Task: estimate the r2SCAN result for IrPtB (Fddd).
Answer: ρ 17.25 g/cm³, energy of cohesion 6.62 eV/atom and DOS(EF) 0.393 per eV per atom

Q: What does r2SCAN give for LuRhIn5 (P4/mmm)?
A: The ρ is 9.05 g/cm³, the signed distance to the hull of all other phases (positive above) is -15 meV per atom, the energy of cohesion is 3.58 eV/atom and the DOS(EF) is 0.31 per eV per atom.

Q: What does r²SCAN+rVV10 give for Ba2NH (R-3m)?
A: The ρ is 5.11 g/cm³ and the energy of cohesion is 3.61 eV/atom.

Q: What does r2SCAN give for Na2PdH4 (I4/mmm)?
A: The ρ is 3.39 g/cm³, the signed distance to the hull of all other phases (positive above) is 35 meV per atom, the energy of cohesion is 2.51 eV/atom and the DOS(EF) is 0.12 per eV per atom.

Task: estimate the r2SCAN result for ordered Cs0.5Rb0.5WO3F (P1).
Answer: ρ 6.20 g/cm³ and energy of cohesion 5.61 eV/atom

Q: What does r2SCAN give for Ru2Al2Si (P-3m1)?
A: The ρ is 6.36 g/cm³, the energy of cohesion is 5.42 eV/atom and the DOS(EF) is 0.458 per eV per atom.

Q: What does r2SCAN give for WRePt (Ama2)?
A: The ρ is 20.63 g/cm³, the signed distance to the hull of all other phases (positive above) is 130 meV per atom, the energy of cohesion is 7.17 eV/atom and the DOS(EF) is 0.69 per eV per atom.

Q: What does optB86b-vdW give for Tl2SrO2 (R-3m)?
A: The ρ is 8.43 g/cm³.

Q: What does r2SCAN give for Sr2Hg2U3O12 (P-3m1)?
A: The ρ is 8.85 g/cm³, the signed distance to the hull of all other phases (positive above) is 4 meV per atom and the energy of cohesion is 5.79 eV/atom.

Task: estimate the r²SCAN+rVV10 result for Li2AgAlB4 (R-3m).
Answer: ρ 3.82 g/cm³, signed distance to the hull of all other phases (positive above) 61 meV per atom, energy of cohesion 4.59 eV/atom and DOS(EF) 0.17 per eV per atom

Task: estimate the r2SCAN result for L12 TiIr3.
Answer: ρ 18.16 g/cm³, energy of cohesion 7.30 eV/atom and DOS(EF) 0.67 per eV per atom

Q: What does r²SCAN+rVV10 give for SrSiH6 (R-3m)?
A: The ρ is 2.63 g/cm³ and the energy of cohesion is 2.89 eV/atom.

Q: What does r²SCAN+rVV10 give for Ta2Si2N5 (P-6m2)?
A: The ρ is 8.12 g/cm³, the signed distance to the hull of all other phases (positive above) is 105 meV per atom, the energy of cohesion is 6.85 eV/atom and the DOS(EF) is 0.24 per eV per atom.

Q: What does r²SCAN+rVV10 give for Na3AgSn (P-6m2)?
A: The ρ is 3.41 g/cm³, the energy of cohesion is 2.07 eV/atom and the DOS(EF) is 0.348 per eV per atom.

Task: estimate the r2SCAN result for NaHg2ScO4 (P2/m).
Answer: ρ 7.49 g/cm³, signed distance to the hull of all other phases (positive above) 22 meV per atom and energy of cohesion 3.91 eV/atom

Q: What does r²SCAN+rVV10 give for Y2GeCl2 (R-3m)?
A: The ρ is 4.06 g/cm³, the signed distance to the hull of all other phases (positive above) is -39 meV per atom and the energy of cohesion is 5.03 eV/atom.

Q: What does r2SCAN give for LuAu2Si2 (I4/mmm)?
A: The ρ is 11.56 g/cm³, the signed distance to the hull of all other phases (positive above) is 74 meV per atom, the energy of cohesion is 4.58 eV/atom and the DOS(EF) is 0.21 per eV per atom.

Task: estimate the r2SCAN result for LiWH4 (I4_1/amd).
Answer: ρ 7.97 g/cm³, signed distance to the hull of all other phases (positive above) 93 meV per atom, energy of cohesion 3.21 eV/atom and DOS(EF) 0.13 per eV per atom

Task: estimate the r²SCAN+rVV10 result for Ba2TlN (Cmcm).
Answer: ρ 6.94 g/cm³, signed distance to the hull of all other phases (positive above) 35 meV per atom, energy of cohesion 3.49 eV/atom and DOS(EF) 0.40 per eV per atom

Q: What does r²SCAN+rVV10 give for CsKSe3 (Cmc2_1)?
A: The ρ is 4.06 g/cm³, the signed distance to the hull of all other phases (positive above) is 3 meV per atom and the energy of cohesion is 2.94 eV/atom.

Task: estimate the r2SCAN result for Sc2Zr4Ir3Al (P4/mbm).
Answer: ρ 8.79 g/cm³, signed distance to the hull of all other phases (positive above) 150 meV per atom, energy of cohesion 6.26 eV/atom and DOS(EF) 0.65 per eV per atom

Task: estimate the r²SCAN+rVV10 result for Rb2Cu2TiSe4 (P4_2/nnm).
Answer: ρ 4.86 g/cm³, signed distance to the hull of all other phases (positive above) -70 meV per atom and energy of cohesion 3.97 eV/atom

Task: estimate the r²SCAN+rVV10 result for Cs4RbAu2Cl3 (P2/m).
Answer: ρ 5.39 g/cm³, signed distance to the hull of all other phases (positive above) 18 meV per atom and energy of cohesion 3.05 eV/atom

Task: estimate the r2SCAN result for Ga3(AsO4)(PO4)2 (I-4).
Answer: ρ 3.25 g/cm³, signed distance to the hull of all other phases (positive above) 12 meV per atom and energy of cohesion 4.98 eV/atom